Calculated properties

| compound | space group | case | functional | remark | IP [eV] | experimental value |
|---|---|---|---|---|---|---|
| SScSe (100) surface | P-1, no. 2 | 11.2 Å thin film | r²SCAN | doubtful: the k-mesh, or the interpolation on it, may be too coarse | 4.81 | - |
| Ag2CaS2 (11-20) surface | P-3m1, no. 164 | 4.1 Å thin film | r²SCAN+SOC | - | 4.85 | - |
| BiLaO3 (010) surface | P21/c, no. 14 | 12.7 Å thin film | TASK | doubtful: the cells may differ in a second way, such as a distortion that only some of them made, so their differences needn't come from the stated change | 4.67 | - |
| Sr2HgAsSb | Cmc21 | (110) surface, 8.8 Å film | HSEsol | - | 3.18 | - |
| PbCuF4 | C2/m | (100) surface, 11.7 Å film | HSE06 | - | 8.04 | - |
| Cs2Ga3 | I4/mmm | (101) surface, 5.8 Å film | r²SCAN | - | 1.48 | - |
| MgCdTe2 | R3m | (11-20) surface, 6.9 Å film | LDA | - | 5.62 | - |
| I5In4Rb | - | thin film exposing the (100) face, slab thickness ca. 11 Å, Miller indices {310} in the underlying cubic lattice, Tl substitution at the outermost In positions | LDA | - | 4.65 | - |
| BaOsCoO6 | P312 | (11-20) surface, 7.6 Å film | PBEsol | doubtful | 5.74 | - |
| rock-salt SnTe | Fm-3m | (11-20) surface, 4.4 Å film | LDA | - | 4.61 | - |
| ordered CdS0.5Te0.5 (100) surface | Pmn21, no. 31 | 6.5 Å thin film | r²SCAN+D3(BJ) | - | 5.77 | - |
| SrHI | - | sheet | HISS | - | 7.56 | - |
| Ga2InSe2Te | Cm, no. 8 | ultrathin sheet, 2-layer stack | r²SCAN+D3(BJ)-ATM | doubtful | 5.28 | - |
| PbSnPo2 | R-3m | (11-20) surface, 9.2 Å film | HISS | - | 4.79 | - |
| InGa3P2As2 | Cm | (010) surface, 6.0 Å film | BLYP+D3 | - | 4.85 | - |
| CuPt-ordered In0.5Ga0.5Sb (11-20) surface | - | 4.5 Å thin film | r²SCAN | - | 5.05 | - |
| I4MoOTl | C2, no. 5 | ultrathin sheet, 1 monolayer | HISS | not the ground state | 6.59 | - |
| Cl6GeMnTl2 (10-10) surface | R-3, no. 148 | 8.3 Å thin film | r²SCAN | not the ground state | 6.06 | - |
| PRbS3 (110) surface | Immm, no. 71 | 16.1 Å thin film | HSE06 | - | 5.88 | - |
| ordered Zr0.5Ti0.5I2 | - | ultrathin sheet | r²SCAN+D3(BJ)-ATM | - | 4.31 | - |
| double perovskite IrLa2MgO6 (010) surface | - | 11.2 Å thin film | HSE06 | - | 5.29 | - |
| plumboselite (O5Pb3Se) | - | ultrathin sheet, 1 monolayer | r²SCAN+rVV10 | - | 5.74 | - |
| Al2Br3P3Si2 | P31m, no. 157 | ultrathin sheet, 1 monolayer | LDA | doubtful | 6.37 | - |
| ordered HgSe0.2Te0.8 (010) surface | Cm, no. 8 | 9.1 Å thin film | r²SCAN | doubtful: the cells may differ in a second way, such as a distortion that only some of them made, so their differences needn't come from the stated change | 5.19 | - |
| GeNaP (11-20) surface | P63mc, no. 186 | 5.4 Å thin film | HSE06 | - | 4.24 | - |
| InAl4P4As | R3m | (11-20) surface, 7.9 Å film | PBEsol | - | 5.60 | - |
| TiMo4S8Se2 | - | W substituting for Mo (site 2 of 4) in a sheet, 1 in 8 | PBEsol | doubtful | 5.72 | - |
| CaF2 (311) surface | Fm-3m, no. 225 | 11.5 Å thin film | HSE06 | - | 8.76 | CaF2 (Fm-3m): ionisation energy = 11.96 eV (printed as work function, counted from valence band top) |
| O12V6W (10-11) surface | R-3, no. 148 | 11.2 Å thin film | HSE06 | - | 4.43 | - |
| Cl3K2Rb (010) surface | Immm, no. 71 | 6.4 Å thin film | PBE0@PBE | - | 7.52 | - |
| Cd2HgTe3 (010) surface | Cc, no. 9 | 20.7 Å thin film | r²SCAN+D3(BJ) | - | 5.37 | - |
| KAuTe2 | P4/mbm | (100) surface, 4.0 Å film | PBEsol | - | 4.99 | - |